{"formula": "AgCuHgSiTe4", "sg": "I-4", "xc": "PET-OMat-S (machine-learned potential)", "shear modulus (Hill average) [GPa]": 16.34, "Young's modulus (Hill average) [GPa]": 43.45, "elastic constant C11 [GPa]": 56.95, "elastic constant C12 [GPa]": 35.49, "elastic constant C13 [GPa]": 36.11, "elastic constant C33 [GPa]": 52.81}
{"formula": "CsKAuBi", "sg": "Ama2", "xc": "HSE", "shear modulus (Hill average) [GPa]": 4.77, "Young's modulus (Hill average) [GPa]": 12.79, "highest zone-centre vibration of the computed cell [cm⁻¹]": 147.4, "energy of mixing from Cs2AuBi and K2AuBi in the Cmcm structure [meV/atom]": 15.24, "Poisson's ratio (Hill average)": 0.341, "longitudinal speed of sound in a polycrystal [km/s]": 1.842}
{"formula": "ordered Mg0.4Cd0.4Hg0.2Te", "sg": "R3m, no. 160", "xc": "PET-OMat-S (machine-learned potential)", "shear modulus (Hill average) [GPa]": 12.44, "Young's modulus (Hill average) [GPa]": 33.33, "elastic constant C11 [GPa]": 55.95, "elastic constant C12 [GPa]": 27.23, "elastic constant C13 [GPa]": 22.52, "elastic constant C33 [GPa]": 56.10}
{"formula": "SrBeSbH", "sg": "P3m1", "xc": "PET-OMAD-S (machine-learned potential)", "shear modulus (Hill average) [GPa]": 37.43, "Young's modulus (Hill average) [GPa]": 89.86, "elastic constant C11 [GPa]": 114.9, "elastic constant C12 [GPa]": 26.69, "elastic constant C13 [GPa]": 25.25, "elastic constant C33 [GPa]": 74.58}
{"formula": "ordered Sr0.75Ca1.25NF", "sg": "Cm, no. 8", "xc": "GGA-PBEsol", "shear modulus (Hill average) [GPa]": 36.01, "Young's modulus (Hill average) [GPa]": 90.47, "highest zone-centre vibration of the computed cell [cm⁻¹]": 492.1, "energy of mixing from Sr2NF and Ca2NF in the Fd-3m structure [meV/atom]": 19.80, "Poisson's ratio (Hill average)": 0.256, "longitudinal speed of sound in a polycrystal [km/s]": 5.423}
{"formula": "calcium beryllium selenide (CaBeSe2)", "sg": "Cm, no. 8", "xc": "GGA-PBEsol", "shear modulus (Hill average) [GPa]": 16.68, "Young's modulus (Hill average) [GPa]": 44.65, "Poisson's ratio (Hill average)": 0.339, "longitudinal speed of sound in a polycrystal [km/s]": 4.231, "transverse speed of sound in a polycrystal [km/s]": 2.091}
{"formula": "Mo-Ni-Ru compound MoNi2Ru", "sg": "P4/mmm, no. 123", "xc": "MACE-MPA-0 (machine-learned potential)", "shear modulus (Hill average) [GPa]": 95.96, "Young's modulus (Hill average) [GPa]": 254.1, "elastic constant C11 [GPa]": 365.5, "elastic constant C12 [GPa]": 169.8, "elastic constant C13 [GPa]": 192.0, "elastic constant C33 [GPa]": 325.1}
{"formula": "Sr2HgGe", "sg": "Fm-3m", "xc": "PET-OMAD-S (machine-learned potential)", "shear modulus (Hill average) [GPa]": 24.86, "Young's modulus (Hill average) [GPa]": 60.51, "elastic constant C11 [GPa]": 70.21, "elastic constant C12 [GPa]": 18.32, "elastic constant C44 [GPa]": 24.17, "Poisson's ratio (Hill average)": 0.217}
{"formula": "Mg-Ti-Pd compound MgTi2Pd3", "sg": "P4/mmm, no. 123", "xc": "EAM (force field)", "remark": "doubtful: it relaxed to a cell whose proportions differ from the given one's by over 8%", "shear modulus (Hill average) [GPa]": 30.66, "Young's modulus (Hill average) [GPa]": 84.06, "elastic constant C11 [GPa]": 159.9, "elastic constant C12 [GPa]": 60.40, "elastic constant C13 [GPa]": 100.7, "elastic constant C33 [GPa]": 135.9}
{"formula": "BeLi2SiSe4", "sg": "I-4, no. 82", "xc": "PET-OMAD-S (machine-learned potential)", "shear modulus (Hill average) [GPa]": 18.65, "Young's modulus (Hill average) [GPa]": 48.76, "elastic constant C11 [GPa]": 64.90, "elastic constant C12 [GPa]": 25.15, "elastic constant C13 [GPa]": 37.00, "elastic constant C33 [GPa]": 51.79}
{"formula": "Ta-Ru-Rh-Al compound TaRu3RhAl3", "sg": "Amm2, no. 38", "xc": "MACE-MPA-0 (machine-learned potential)", "shear modulus (Hill average) [GPa]": 123.2, "Young's modulus (Hill average) [GPa]": 315.8, "Poisson's ratio (Hill average)": 0.282, "longitudinal speed of sound in a polycrystal [km/s]": 6.454, "transverse speed of sound in a polycrystal [km/s]": 3.556, "elastic Debye temperature [K]": 486.8}
{"formula": "SnZrGe2O8", "sg": "Imm2, no. 44", "xc": "PET-MAD-S 1.6 (machine-learned potential)", "shear modulus (Hill average) [GPa]": 102.3, "Young's modulus (Hill average) [GPa]": 264.1, "Poisson's ratio (Hill average)": 0.291, "longitudinal speed of sound in a polycrystal [km/s]": 7.527, "transverse speed of sound in a polycrystal [km/s]": 4.088, "elastic Debye temperature [K]": 612.1}
{"formula": "Al2BAs3", "sg": "I-4m2, no. 119", "xc": "GGA-PBEsol", "shear modulus (Hill average) [GPa]": 49.40, "Young's modulus (Hill average) [GPa]": 124.4, "elastic constant C11 [GPa]": 158.4, "elastic constant C12 [GPa]": 30.60, "elastic constant C13 [GPa]": 60.59}
{"formula": "Sn6SiO8", "sg": "F-43m, no. 216", "xc": "GGA-PBEsol", "shear modulus (Hill average) [GPa]": 21.29, "Young's modulus (Hill average) [GPa]": 54.70, "elastic constant C11 [GPa]": 61.46, "elastic constant C12 [GPa]": 32.79, "elastic constant C44 [GPa]": 27.75}
{"formula": "Sc-Zn compound Sc2Zn", "sg": "Cmcm, no. 63", "xc": "PET-OMat-S (machine-learned potential)", "shear modulus (Hill average) [GPa]": 36.22, "Young's modulus (Hill average) [GPa]": 91.36, "Poisson's ratio (Hill average)": 0.261, "longitudinal speed of sound in a polycrystal [km/s]": 5.197, "transverse speed of sound in a polycrystal [km/s]": 2.955, "elastic Debye temperature [K]": 356.1}
{"formula": "ordered Hf0.5Ti0.5Fe2", "sg": "F-43m, no. 216", "xc": "SevenNet-0 (machine-learned potential)", "shear modulus (Hill average) [GPa]": 52.33, "Young's modulus (Hill average) [GPa]": 140.9, "elastic constant C11 [GPa]": 211.5, "elastic constant C12 [GPa]": 123.8, "elastic constant C44 [GPa]": 58.91, "Poisson's ratio (Hill average)": 0.346}
{"formula": "MgSc2Au", "sg": "Fm-3m", "xc": "PET-OMAD-S (machine-learned potential)", "shear modulus (Hill average) [GPa]": 35.76, "Young's modulus (Hill average) [GPa]": 93.30, "elastic constant C11 [GPa]": 104.3, "elastic constant C12 [GPa]": 67.07, "elastic constant C44 [GPa]": 55.29, "Poisson's ratio (Hill average)": 0.304}
{"formula": "Ta-Ir-Rh-Al compound TaIrRhAl", "sg": "I-4m2, no. 119", "xc": "PET-OMAD-S (machine-learned potential)", "shear modulus (Hill average) [GPa]": 94.20, "Young's modulus (Hill average) [GPa]": 250.4, "elastic constant C11 [GPa]": 314.0, "elastic constant C12 [GPa]": 222.2, "elastic constant C13 [GPa]": 188.2, "elastic constant C33 [GPa]": 372.9}
{"formula": "ordered In0.6Ga0.4Sb", "sg": "I-4m2, no. 119", "xc": "GGA-PBEsol", "shear modulus (Hill average) [GPa]": 23.24, "Young's modulus (Hill average) [GPa]": 59.58, "elastic constant C11 [GPa]": 79.78, "elastic constant C12 [GPa]": 21.72, "elastic constant C13 [GPa]": 34.98, "elastic constant C33 [GPa]": 67.36}
{"formula": "Ti5Cu3", "sg": "P-4m2", "xc": "PET-OMat-S (machine-learned potential)", "shear modulus (Hill average) [GPa]": 58.46, "Young's modulus (Hill average) [GPa]": 150.8, "elastic constant C11 [GPa]": 217.1, "elastic constant C12 [GPa]": 70.50, "elastic constant C13 [GPa]": 64.87, "elastic constant C33 [GPa]": 241.1}
{"formula": "CsK5Bi2", "sg": "P3m1", "xc": "PET-MAD-S 1.6 (machine-learned potential)", "shear modulus (Hill average) [GPa]": 6.53, "Young's modulus (Hill average) [GPa]": 16.29, "elastic constant C11 [GPa]": 21.54, "elastic constant C12 [GPa]": 8.72, "elastic constant C13 [GPa]": 4.16, "elastic constant C33 [GPa]": 19.97}
{"formula": "Gd-Mn-Ni compound Gd2MnNi2", "sg": "Immm, no. 71", "xc": "MACE-MPA-0 (machine-learned potential)", "remark": "doubtful: it relaxed to a cell whose proportions differ from the given one's by over 8%", "shear modulus (Hill average) [GPa]": 23.52, "Young's modulus (Hill average) [GPa]": 63.40, "Poisson's ratio (Hill average)": 0.348, "longitudinal speed of sound in a polycrystal [km/s]": 3.460, "transverse speed of sound in a polycrystal [km/s]": 1.672, "elastic Debye temperature [K]": 208.9}
{"formula": "CdSbI", "sg": "P21/m, no. 11", "xc": "optB88-vdW", "remark": "doubtful: the cell is unstable against strain in DFT", "shear modulus (Hill average) [GPa]": 8.66, "Young's modulus (Hill average) [GPa]": 22.44, "Poisson's ratio (Hill average)": 0.295}
{"formula": "Heusler SnRu2Zr", "xc": "PET-OMAD-S (machine-learned potential)", "shear modulus (Hill average) [GPa]": 112.4, "Young's modulus (Hill average) [GPa]": 283.2, "elastic constant C11 [GPa]": 348.6, "elastic constant C12 [GPa]": 121.0, "elastic constant C44 [GPa]": 111.4, "Poisson's ratio (Hill average)": 0.260}
{"formula": "yttrium scandium indium nitride (YScIn2N4)", "sg": "P2/m, no. 10", "xc": "PET-OMAD-S (machine-learned potential)", "shear modulus (Hill average) [GPa]": 92.88, "Young's modulus (Hill average) [GPa]": 237.0, "Poisson's ratio (Hill average)": 0.276, "longitudinal speed of sound in a polycrystal [km/s]": 6.596, "transverse speed of sound in a polycrystal [km/s]": 3.670, "elastic Debye temperature [K]": 522.5}
{"formula": "copper zinc selenide (Cu5ZnSe)", "sg": "P4/mmm, no. 123", "xc": "SevenNet-l3i5 (machine-learned potential)", "shear modulus (Hill average) [GPa]": 29.36, "Young's modulus (Hill average) [GPa]": 80.17, "elastic constant C11 [GPa]": 124.4, "elastic constant C12 [GPa]": 82.37, "elastic constant C13 [GPa]": 83.18, "elastic constant C33 [GPa]": 150.3}
{"formula": "CsTiO6Br", "sg": "P312", "xc": "MACE-MPA-0 (machine-learned potential)", "shear modulus (Hill average) [GPa]": 7.64, "Young's modulus (Hill average) [GPa]": 21.38, "elastic constant C11 [GPa]": 102.2, "elastic constant C12 [GPa]": 69.64, "elastic constant C13 [GPa]": 7.80, "elastic constant C33 [GPa]": 30.19}
{"formula": "rubidium cesium niobium oxide (Rb2CsNbO4)", "sg": "I-42m, no. 121", "xc": "GGA-PBEsol", "shear modulus (Hill average) [GPa]": 7.35, "Young's modulus (Hill average) [GPa]": 20.31, "elastic constant C11 [GPa]": 46.76, "elastic constant C12 [GPa]": 23.48, "elastic constant C13 [GPa]": 26.86}
{"formula": "Al2InP2As", "sg": "Imm2, no. 44", "xc": "GGA-PBEsol", "shear modulus (Hill average) [GPa]": 38.53, "Young's modulus (Hill average) [GPa]": 98.75, "Poisson's ratio (Hill average)": 0.281, "Vickers hardness (empirical estimate) [GPa]": 5.819, "longitudinal speed of sound in a polycrystal [km/s]": 5.834}
{"formula": "zirconium titanium indium carbide (ZrTi2InC)", "sg": "P4/mmm, no. 123", "xc": "PET-OMat-S (machine-learned potential)", "shear modulus (Hill average) [GPa]": 80.14, "Young's modulus (Hill average) [GPa]": 201.0, "elastic constant C11 [GPa]": 262.8, "elastic constant C12 [GPa]": 90.52, "elastic constant C13 [GPa]": 63.87, "elastic constant C33 [GPa]": 263.3}
{"formula": "AgLaSeS", "sg": "P3m1, no. 156", "xc": "SevenNet-0 (machine-learned potential)", "shear modulus (Hill average) [GPa]": 15.18, "Young's modulus (Hill average) [GPa]": 41.29, "elastic constant C11 [GPa]": 81.78, "elastic constant C12 [GPa]": 37.22, "elastic constant C13 [GPa]": 33.14, "elastic constant C33 [GPa]": 71.95}
{"formula": "Zr-Ir-Pt-Zn compound ZrIrPtZn", "sg": "I-4m2, no. 119", "xc": "PET-OMat-S (machine-learned potential)", "shear modulus (Hill average) [GPa]": 65.67, "Young's modulus (Hill average) [GPa]": 176.2, "elastic constant C11 [GPa]": 223.7, "elastic constant C12 [GPa]": 160.6, "elastic constant C13 [GPa]": 159.9, "elastic constant C33 [GPa]": 262.2}